First-principles data

Crystal & System & Theory & E$_{mig}$ for diffusion in three dimensions [eV] \\
\hline
zinc-blende GaP & migration of the vanadium interstitial, 2+ charge state, unpaired electrons: 3 & HSE & 1.65 \\